First-principles data

* Y₂Cu₂O₂(OH)SeS (No. 166): r²SCAN+D4 resistivity times mean free path 36.8 10⁻¹⁶ Ω m², resistivity times mean free path, along the best axis 24.5 10⁻¹⁶ Ω m², spin polarisation of the current, negative for the minority spin 0.00 %
* Ti₂VC₃ (No. 71): r²SCAN resistivity times mean free path 11.8 10⁻¹⁶ Ω m², resistivity times mean free path, along the best axis 10.4 10⁻¹⁶ Ω m², resistivity times mean free path, along the worst axis 15.5 10⁻¹⁶ Ω m², spin polarisation of the current, negative for the minority spin 0.00 %
* ScTaW2C4 (Pnma): r²SCAN resistivity times mean free path 79.1 10⁻¹⁶ Ω m², resistivity times mean free path, along the best axis 65.5 10⁻¹⁶ Ω m², resistivity times mean free path, along the worst axis 116.8 10⁻¹⁶ Ω m², spin polarisation of the current, negative for the minority spin 0.00 %
* Ta₂₂TlGa₅SnC₁₆ (No. 156): r²SCAN resistivity times mean free path 27.7 10⁻¹⁶ Ω m², resistivity times mean free path, along the best axis 19.3 10⁻¹⁶ Ω m², resistivity times mean free path, along the worst axis 204.6 10⁻¹⁶ Ω m², spin polarisation of the current, negative for the minority spin 0.00 %
* HfGe (Pnma): r²SCAN resistivity times mean free path 41.4 10⁻¹⁶ Ω m², resistivity times mean free path, along the best axis 38.4 10⁻¹⁶ Ω m², resistivity times mean free path, along the worst axis 45.5 10⁻¹⁶ Ω m², spin polarisation of the current, negative for the minority spin 0.00 %